Simulation summary

We ran hybrid DFT (HSE06) on Pt2MgSrSi2 (space group P-3m1) and found that its density of states within about 0.2 eV of the Fermi level is 0.302 states/eV per atom, its shear modulus (Hill average) is 45.30 GPa, its Young's modulus (Hill average) is 117.8 GPa, its elastic constant C11 is 200.9 GPa, its elastic constant C12 is 90.82 GPa and its elastic constant C13 is 53.07 GPa.

We ran HISS on Ca2GeSi (space group Amm2) and found that its density of states within about 0.2 eV of the Fermi level is 0.284 states/eV per atom and its mean Fermi velocity is 4.012 10⁵ m/s.

We ran hybrid DFT (HSE06) on ScSbTe (space group P4/nmm) and found that its density of states within about 0.2 eV of the Fermi level is 0.364 states/eV per atom.

When HfTiCSb (space group P-6m2) is calculated with DFT (PBEsol), the density of states within about 0.2 eV of the Fermi level is 0.560 states/eV per atom, the shear modulus (Hill average) is 63.10 GPa, the Young's modulus (Hill average) is 166.1 GPa, the elastic constant C11 is 204.9 GPa, the elastic constant C12 is 139.5 GPa and the elastic constant C13 is 103.2 GPa.